According to PBE0-D3(BJ)//ωB97X-D3(BJ), the gas-phase dissociative ionization e⁻ + SiMe2(OMe) → SiMe(OMe)⁺ + CH3 + 2 e⁻ (remark: not checked against measurements) has a thermochemical threshold E<sub>th</sub>(0 K) of 10.10 eV.

At the HSE06-D3(BJ)//r2SCAN+rVV10 level, the etch step *GaF3 + HCl(g) → *GaF3-Cl + H (on 1 O) (HCl splitting its H-Cl bond) on fluorinated β-Ga2O3(010), with 2.9 terminal F and 8.7 bridging F per nm² (1.37 nm² cell) (remark: not checked against measurements; the surface is metastable, as it has a lower form) shows an activation energy E<sub>a</sub> with respect to the adsorbed reactant state of 1.50 eV and a ΔE‡ measured from the separated reactants of 0.88 eV.

According to r2SCAN, an O atom (bonded to 1 In, 1 Ga and 1 Zn; 3.13 Å from the defect) at an O vacancy holding one H (charge +1; as H on metal; the missing O was bonded to 2 In and 1 Zn; nearest metals In at 1.9 Å, Zn at 2.3 Å, In at 2.6 Å, Ga at 2.9 Å and Ga at 3.3 Å) in amorphous indium gallium zinc oxide with an atomic ratio of In:Ga:Zn = 3:2:1 (remark: not checked against measurements; a learned potential made the glass; includes a lasting rearrangement of the glass; without the cell's charged background, about 0.2 eV higher per unit of positive charge; with the core hole its sign may differ) has an initial-state oxygen 1s core-electron binding energy minus its mean value in the film without defects of -0.08 eV and a change in the atom's initial-state O 1s binding energy on introducing the defect of 0.32 eV.

According to optB88-vdW//r2SCAN+rVV10, the reaction O-H* + Hf(MeCp)2Me(OMe) → O-Hf(MeCp)2(OMe)* + CH4 (Hf(MeCp)2Me(OMe) = methoxo(methyl)bis(methylcyclopentadienyl)hafnium) on amorphous HfO<sub>2</sub> film surface with an areal OH density of 6.7/nm² (1.19 nm² cell) (remark: r2SCAN+rVV10 missed its lab check on barriers; a lower path may exist; one patch of a glass that a learned potential made) has a reaction barrier from the adsorbed state of 1.06 eV and a transition-state energy referenced to the reactants at infinite separation of -0.65 eV.

According to BEEF-vdW on rescaled rev-vdW-DF2 geometries, B in place of one Si atom in the top plane of the Ni/Si-terminated NiSi(010) surface (axes b < a < c) (remark: the same calculation in rev-vdW-DF2 missed its lab check on pure metals; run without spin, though it may be magnetic) has a substitution energy of B for Si (B referenced to gas-phase BH<sub>3</sub> minus 3/2 H<sub>2</sub>, Si to solid Si) of -0.02 eV and an energy of the impurity at this site relative to the same kind of site 5.0 Å deep (negative means more stable here) of -0.34 eV.

At the r2SCAN with HSE06 band edges level, oxygen on the nitrogen site in w-AlN (remark: a charge may not be stable; the host's gap may be too narrow; this method missed its lab check) shows a transition level ε(1+/1−) measured from the VBM of 5.26 eV and a transition level ε(1+/1−) measured down from the CBM of 0.34 eV.

According to ωB97M-V//ωB97X-D3(BJ), gaseous CrI2⁻ (anion of: chromium diiodide) has a ground-state 2S + 1 value of 6.

According to optB88-vdW//rev-vdW-DF2, adsorbed CHCHC on Rh(111) (remark: the same calculation in rev-vdW-DF2 missed its lab check) has an E<sub>f</sub> (vs. CH<sub>4</sub>(g), H<sub>2</sub>(g)) of 3.22 eV.

At the ωB97M-V//ωB97X-D3(BJ) level, the gas-phase F-loss channel [RhF<sub>2</sub>(OH)]⁺ → [RhF(OH)]⁺ + F (remark: not checked against measurements; a ground state's spin is unsure) shows an E<sub>diss</sub> at 0 K of 2.09 eV.

According to r2SCAN+rVV10, the reaction H(surface) + 1/2 Br2(g) → Br(surface) + 1/2 H2(g) on Si<sub>0.5</sub>Ge<sub>0.5</sub>(100)-(2×1) with one H on each dimer atom, after exchanging 0.8 H per nm² for Br (1.23 nm² cell) (remark: this method missed its lab check on metals; one random arrangement of the alloy) has an average reaction energy from zero to this coverage of -1.45 eV.

At the HSE06 on r2SCAN+rVV10 geometries level, Gd on the Hf sublattice paired with a missing O atom at the 180° ferroelectric domain wall on (010) in polar orthorhombic (Pca2₁) Hf<sub>0.5</sub>Zr<sub>0.5</sub>O<sub>2</sub> (with the tetragonal pattern reversed and the polar layers in register, which is locally Pbca, cations ordered in planes that alternate along c, charge +1, defect at (0, 0, 0) and (0.25, -0.25, 0.25) of the non-polar parent's cell, 3-fold O site, one defect per 53 Å² of wall, wall moving with oxygen crossing the cation plane) (remark: not checked against measurements; uncorrected for its images' field, which can attract the wall) shows a barrier to the wall stepping through the defect in the more favourable direction of 0.957 eV, an activation energy of the single wall step that crosses the defect, taken in the harder direction of 1.076 eV, a ΔE<sub>barrier</sub> for the DW to pass the defect, overall, easier direction of 1.036 eV and a maximum cumulative energy rise as the domain wall passes the defect, harder direction of 1.076 eV.

According to PBE0-D3(BJ) on r2SCAN+rVV10 geometries, one H2 molecule in SiO<sub>2</sub> with an amorphous structure (remark: not checked against measurements; a learned potential made the glass) has an incorporation energy at the lowest-energy site (relative to the isolated gas species, negative if bound, median of 5 supercells) of -0.15 eV.

At the r2SCAN+rVV10 level, Li and Si co-doped wurtzite GaN (8.33% and 16.7% of cation sites, respectively) (stress-free, one quasi-random Ga36Si8Li4N48 cell, single domain) shows a clamped-ion piezoelectric constant e33 of -0.78 C/m², an internal-strain term of e33 of 1.58 C/m² and a C33 at fixed internal atomic coordinates of 486 GPa.

According to HSE06 ΔSCF on r2SCAN geometries, an O atom (neighbours Ga at 1.86 Å (which has 5 O), Zn at 1.95 Å (4 O), In at 2.08 Å (5 O); 3.62 Å from the defect) at an O vacancy holding one H (charge -1; as H on metal; the missing O was bonded to 1 In, 2 Ga and 1 Zn; nearest metals Zn at 1.8 Å, In at 2.2 Å, Ga at 2.4 Å, Ga at 3.1 Å and Zn at 3.4 Å) in amorphous indium gallium zinc oxide with an atomic ratio of In:Ga:Zn = 1:2:1 (remark: not checked against measurements; a learned potential made the glass; it may ionize in a larger cell; metals trap two of the electrons, and in HSE06 such forms are almost never as stable as charge +1; without the cell's charged background, about 0.2 eV higher per unit of positive charge) has an O 1s binding energy relative to the average for oxygen in the defect-free film of -0.80 eV.

According to r2SCAN+rVV10, the reaction CH3* + H* → CH4(g) (recombinative desorption) at two bonded surface atoms (Al-CH3 and N-H) on otherwise adsorbate-free GaN(10-10) surface (1.32 nm² cell) (remark: this method missed its lab check on barriers) has an activation barrier of 1.90 eV.

According to HSE06-D3(BJ)//r2SCAN+rVV10, methylsilane adsorbed on NH<sub>2</sub>/OH/NH-terminated amorphous Si<sub>2</sub>N<sub>2</sub>O (1.7, 3.4 and 3.4 groups/nm², respectively) (1.18 nm² cell) (remark: not checked against measurements; one patch of a glass that a learned potential made; the slab has a lower form) has an adsorption energy for molecular (undissociated) adsorption, negative if favorable of -0.48 eV.

According to r2SCAN, Au interstitial in a-W<sub>2</sub>C (relaxed from the largest voids, mean over sites) (remark: this method missed its lab check; a learned potential made the glass; the glass settled further at some sites; single hops understate the barrier to diffusion) has an E<sub>m</sub> of the easiest single hop of 2.11 eV and a formation energy of the saddle-point configuration of the lowest-barrier hop, with μ_Au = E(bulk Au) of 4.31 eV.

According to HSE06, a rhodium interstitial defect in c-Si (in its lowest form at each charge) has a one third of the trace of the isotropic elastic dipole tensor, Tr(P)/3, in the +1 charge state with the Fermi energy at the valence-band edge (positive if the defect expands the lattice) of 3.1 eV.

At the HISS level, Y on Ge's site in diamond-cubic Ge (Fd-3m) (net spin 0 μB at charge +1 and 1 μB at charge 0) (remark: it has rearranged away from the named sites; one charge is never the lowest (negative U); such values missed their lab check) shows a lattice relaxation energy in charge state +1, starting from the relaxed structure of charge state 0 of 0.05 eV, a Huang–Rhys factor in charge state +1, starting from the geometry of charge state 0 of 4.2, an effective harmonic phonon energy of the q = +1 potential energy curve in the +1/0 configuration coordinate diagram of 13 meV, a lattice relaxation energy in charge state 0, starting from the relaxed structure of charge state +1 of 0.07 eV, a Huang–Rhys factor in charge state 0, starting from the geometry of charge state +1 of 4.6 and an effective harmonic phonon energy of the q = 0 potential energy curve in the +1/0 configuration coordinate diagram of 14 meV.

At the r2SCAN-D4//ωB97X-D3(BJ) level, the gas-phase dissociative ionization e⁻ + SnCl(NMe2)2 → SnCl(NMe2) + NMe2⁺ + 2 e⁻ (remark: not checked against measurements; a ground state's spin is unsure; the ion is taken intact, though it has a lower isomer) shows a thermochemical threshold E<sub>th</sub>(0 K) of 9.35 eV.

At the transition-state theory on optB88-vdW//r2SCAN+rVV10 level, the reaction [C5H7O2]* + Ru(tmm)(CO)3 → [C5H7O2]Ru(tmm)(CO)2* + CO (Ru(tmm)(CO)3 = tricarbonyl(trimethylenemethane)ruthenium) at a full inhibitor layer of acetylacetone (enol) (bound by Hacac + OH* → C5H7O2* + H2O; 2.8 per nm²), less one molecule per cell, on Cu<sub>2</sub>O(100) with a bridging OH density of 5.6 nm⁻², as a model of the native oxide on Cu (1.43 nm² cell, gas at 10 Pa) (remark: not checked against measurements; an unconfirmed saddle; with estimated vibrations) shows a common logarithm of the forward reaction rate coefficient (per second, from the adsorbed state) at 250 °C of -8.6.

At the r2SCAN with semicore states level, an O atom (bonded to 4 In at 2.12 to 2.47 Å) in amorphous In-Ga-Zn oxide (In:Ga:Zn = 2:1:1) (defect-free, quenched sample 3) (remark: such values missed their lab check; a learned potential made the glass) shows a nuclear quadrupole coupling constant C_Q of ¹⁷O of 3.07 MHz.

At the r2SCAN+rVV10 level, the reaction [C5H7O2]* + Mo(NtBu)2(NMe2)2 → NMe2* + [C5H7O2]Mo(NtBu)2(NMe2)* (Mo(NtBu)2(NMe2)2 = bis(tert-butylimido)bis(dimethylamido)molybdenum) at a full inhibitor layer of acetylacetone (enol) (bound by Hacac → C5H7O2* + ½ H2; 2.7 per nm²) on clean W(110) (1.48 nm² cell) (remark: not checked against measurements) shows a reaction energy to the adsorbed products, relative to the separated reactants of 1.81 eV.

According to r2SCAN, H at the Σ5 (210)[001] symmetric tilt grain boundary in fcc Cu (1.17 solute atoms per nm²) (remark: this method missed its lab check) has an E<sub>seg</sub> at the most stable site (reference: most stable site in bulk Cu, negative = bound) of -0.28 eV.